DFT results

PdCu4 (Immm)
functional: BEEF-vdW
energy of formation: -0.06 eV/atom

Ta2LaNaO6 (Fm-3m)
functional: optB88-vdW
energy of formation: -3.19 eV/atom

GaScHf6N (P3m1)
functional: DFT (r2SCAN)
energy of formation: -0.48 eV/atom

VZrS3Se (Pm)
functional: DFT (LDA)
remark: doubtful: it includes the strain energy of another functional's geometry
energy of formation: -1.18 eV/atom